Computed values

Task: estimate the r2SCAN meta-GGA result for copper gallium oxide (CuGaO2) [I-42d].
Answer: formation enthalpy -1.33 eV per atom

Q: What does r2SCAN meta-GGA give for BaPtAs2 [P2/m]?
A: The formation enthalpy is -0.99 eV per atom.

Task: estimate the r2SCAN meta-GGA result for Cu2HgSiS4 [I-42m].
Answer: formation enthalpy -0.51 eV per atom

Q: What does MACE-MPA-0 (machine-learned potential) give for CoAu3 intermetallic [P4/mmm] (remark: not the ground state)?
A: The formation enthalpy is 0.15 eV per atom.

Task: estimate the DFT-LDA result for RbCsAu4P2 (rubidium cesium gold phosphide) [I-4m2].
Answer: formation enthalpy -0.35 eV per atom

Task: estimate the mBEEF result for ZnLaPt2Al2 [P-3m1].
Answer: formation enthalpy -1.04 eV per atom

Q: What does PET-OMAD-S (machine-learned potential) give for CaInAlGe2 [P3m1]?
A: The formation enthalpy is -0.32 eV per atom.

Task: estimate the r2SCAN meta-GGA result for HfNbCu intermetallic [P4/nmm].
Answer: formation enthalpy -0.10 eV per atom

Q: What does RPA@r²SCAN give for IrNiCuAl intermetallic [F-43m]?
A: The formation enthalpy is -0.39 eV per atom.

Q: What does GGA-PBEsol give for TaMoRuPt intermetallic [Ama2]?
A: The formation enthalpy is -0.18 eV per atom.

Task: estimate the optB88-vdW result for HfTi2Ag3 intermetallic [P4/mmm] (remark: doubtful: it includes the strain energy of another functional's geometry).
Answer: formation enthalpy 0.08 eV per atom

Task: estimate the RPA@r²SCAN result for Sr3VPO8 [R3m].
Answer: formation enthalpy -3.09 eV per atom

Q: What does AM05 give for BaSnZnSb2 (barium tin zinc antimonide) [Cmc21] (remark: doubtful: it includes the strain energy of another functional's geometry)?
A: The formation enthalpy is -0.44 eV per atom.

Q: What does DFT-LDA give for Bi4SeTe5 [C2/m]?
A: The formation enthalpy is -0.12 eV per atom.

Q: What does SevenNet-l3i5 (machine-learned potential) give for GaInSb2Te6 [Imm2]?
A: The formation enthalpy is -0.11 eV per atom.

Task: estimate the GGA-PBEsol result for YTi2InC [P4/mmm].
Answer: formation enthalpy -0.49 eV per atom

Q: What does GGA-PBEsol give for AlNiCu [P4mm]?
A: The formation enthalpy is -0.24 eV per atom.

Q: What does GGA-PBEsol give for InGaAl3N5 (indium gallium aluminum nitride) [R3m]?
A: The formation enthalpy is -0.91 eV per atom.

Q: What does SCAN give for TaSc2Ru3 intermetallic [P4/mmm] (remark: doubtful: it includes the strain energy of another functional's geometry)?
A: The formation enthalpy is -0.72 eV per atom.

Q: What does MACE-MPA-0 (machine-learned potential) give for MgCd2ZnSe4 (magnesium cadmium zinc selenide) [R3m]?
A: The formation enthalpy is -0.80 eV per atom.

Q: What does r²SCAN+SOC give for Mg2Cd2HgSe5 (magnesium cadmium mercury selenide) [Imm2]?
A: The formation enthalpy is -0.94 eV per atom.

Task: estimate the BEEF-vdW result for MoIr7 intermetallic [Fm-3m].
Answer: formation enthalpy -0.12 eV per atom

Q: What does r2SCAN meta-GGA give for PdSnIn2 intermetallic [Cmmm]?
A: The formation enthalpy is -0.12 eV per atom.

Q: What does GGA-PBEsol give for BaSr2Bi2 intermetallic [P-3m1]?
A: The formation enthalpy is -0.93 eV per atom.

Q: What does DFT-LDA give for In2Ge2Ga2TeSe5 [Amm2] (remark: doubtful: it includes the strain energy of another functional's geometry)?
A: The formation enthalpy is -0.32 eV per atom.

Task: estimate the r²SCAN+D3(BJ)-ATM result for Zn3CdO2S2 [C2] (remark: doubtful: it includes the strain energy of another functional's geometry).
Answer: formation enthalpy -1.20 eV per atom

Q: What does HSE06 hybrid DFT give for MoSn2Se6 (molybdenum tin selenide) [C2/m] (remark: doubtful: it includes the strain energy of another functional's geometry)?
A: The formation enthalpy is -0.36 eV per atom.

Q: What does DFT-LDA give for NaKSeO4 [I-4] (remark: doubtful: it includes the strain energy of another functional's geometry)?
A: The formation enthalpy is -1.54 eV per atom.

Q: What does MACE-MPA-0 (machine-learned potential) give for CoPdAgIn intermetallic [Pmmm]?
A: The formation enthalpy is 0.01 eV per atom.

Task: estimate the rSCAN result for GaInBi2 intermetallic [R3m] (remark: doubtful: it includes the strain energy of another functional's geometry).
Answer: formation enthalpy -0.05 eV per atom

Task: estimate the r2SCAN meta-GGA result for KCsMg2As2 [P4mm].
Answer: formation enthalpy -0.83 eV per atom

Task: estimate the r2SCAN meta-GGA result for InB4PSb2As2 [P1].
Answer: formation enthalpy 0.16 eV per atom